First-principles data

compound	symmetry	case	functional	remark	substitution energy [eV]
Ga3AlSb4	P-4m2	Zn substituting for Ga (site 1 of 2), 1 in 12	r2SCAN+SOC	-	0.39
In3Ga5As7Sb	P1	substitutional Al on the Ga site (site 2 of 5), on 1 of 10 sublattice sites	HSE	doubtful: it includes the strain energy of another functional's geometry	-0.33
Föppl-structure LiO	-	substitutional Ca on the Li site (site 1 of 2), on 1 of 36 sublattice sites	HSE	-	1.50
half-Heusler ZrNiGe	F-43m	B substituting for Ge, 1 in 8	GGA-PBEsol	-	3.08
strontium copper indium germanide (Sr2Cu3InGe4)	P-4m2	substitutional Hg on the In site, on 1 of 4 sublattice sites	r²SCAN	-	0.46
cesium potassium zinc antimonide (Cs2K2ZnSb2)	R-3m	substitutional Ge on the Sb site, on 1 of 8 sublattice sites	DFT-LDA	doubtful: it includes the strain energy of another functional's geometry	1.86
CaAg2GaS4	I-42m	P substituting for S, 1 in 16	GGA-PBEsol	-	1.64
ScVO4	C2/c	Ru substituting for V, 1 in 4	HSE	doubtful: it includes the strain energy of another functional's geometry	6.43
yttrium hafnium boride (YHfB4)	P-3m1	substitutional Ti on the Hf site, on 1 of 9 sublattice sites	HSE	doubtful: it includes the strain energy of another functional's geometry	0.24
cinnabar-type HgSe	-	substitutional Pt on the Hg site, on 1 of 12 sublattice sites	optB88-vdW	doubtful: it includes the strain energy of another functional's geometry	0.67
platinum silver silicide (Pt5AgSi)	P4/mmm	substitutional As on the Si site, on 1 of 4 sublattice sites	r2SCAN+SOC	-	1.47
MAX-phase Ta2GaC	-	substitutional Zn on the Ta site, on 1 of 16 sublattice sites	GGA-PBEsol	-	2.72
zinc iridium fluoride (ZnIrF6)	R-3	substitutional Fe on the Ir site, on 1 of 4 sublattice sites	GGA-PBEsol	-	-2.77
wurtzite AlN	P63mc	substitutional Se on the N site, on 1 of 24 sublattice sites	PET-OMat-S (machine-learned potential)	-	3.88
ordered Ge0.125Si0.875	P1	substitutional P on the Si site (site 6 of 14), on 1 of 28 sublattice sites	vdW-DF3-opt1	doubtful: it includes the strain energy of another functional's geometry	0.23
La2PoH4	R-3m	substitutional I on the Po site, on 1 of 4 sublattice sites	PET-MAD-S 1.6 (machine-learned potential)	-	-0.31
hafnium sulfide (Hf2S)	P63/mmc	substitutional Mg on the Hf site, on 1 of 16 sublattice sites	HSE	-	0.64
magnesium palladium oxide (MgPd3O6)	Cmmm	substitutional Na on the Mg site, on 1 of 4 sublattice sites	r²SCAN	-	3.43
CdZn7S6Se2	P1	substitutional Te on the Se site (next to 4 Zn), on 1 of 4 sublattice sites	r²SCAN	-	0.93
CaZrTeO6	P312	S substituting for O, 1 in 18	HSE	-	2.92
bridgmanite (MgSiO3)	Pnma	substitutional Br on the O site (4-fold site), on 1 of 24 sublattice sites	SevenNet-0+D3(BJ) (machine-learned potential)	-	8.56
chalcopyrite AgAlSe2	-	substitutional Pb on the Al site, on 1 of 10 sublattice sites	PET-OMat-S+D3(BJ) (machine-learned potential)	-	1.96
ordered ZnS0.5Se0.5	Cm	substitutional Cl on the S site (site 1 of 3), on 1 of 9 sublattice sites	GGA-PBEsol	doubtful	1.52
calcium titanium oxide (CaTiO3)	Imma	substitutional As on the O site (4-fold site), on 1 of 24 sublattice sites	HSE	-	8.59